| compound | space group | system | theory | shortest Cd-Se distance (among the unstrained crystal's neighbours, at the highest stress) [Å] | longest Cd-Se distance (among the unstrained crystal's neighbours, at the highest stress) [Å] |
|---|---|---|---|---|---|
| cadmium selenide | F-43m, #216 | under uniaxial tension along [110], all other stress components relaxed | r2SCAN meta-GGA | 2.65 | 2.78 |